formula	space group	method	remark	largest atomic moment [μB]	magnetisation [T]	size of the spin polarisation at Fermi level [%]	lead of parallel spins over the best other order [meV per magnetic atom]
GdZnAlGe2	P3m1	r2SCAN+rVV10	the magnetic order is undecided	7.05	0.00	0.00	-1